Computed values

Formula; Space group; System; Functional; Remark; Result
Hf3TiPd2; P4mm; (110) surface, 9.1 Å film; GGA-PBEsol; -; D(E) averaged from about 0.2 eV below to about 0.2 eV above EF 1.071 states/eV per atom
SnGe11; C222, #21; neutral germanium vacancy (site 2 of 5), tin-rich, 24 atoms/cell; HSE06 hybrid DFT; doubtful: it includes the strain energy of another functional's geometry; E_f 2.92 eV
CsAuC2; P4/mmm; (110) surface, 13.4 Å film; GGA-PBEsol; -; surface energy σ 0.12 J/m^2
Mg2Au2Ag3; C2/m, #12; (001) facet, film thickness 12.9 Å; EAM (force field); -; surface energy σ 1.31 J/m^2
Pt3Ge2Si2; C2/m; (001) surface, 14.9 Å film; GGA-PBEsol; -; surface energy σ 1.31 J/m^2
CsO3Br; R3m, #160; (11-20) facet, film thickness 12.9 Å; MS1; -; calculated band gap 5.04 eV
TeSe2O6; P21/c, #14; -; GGA-PBEsol; -; electron effective mass 0.37 m0
TiMnO4; I-4m2, #119; -; HSE06 hybrid DFT; -; largest single-site spin moment (m_max) 2.594 Bohr magnetons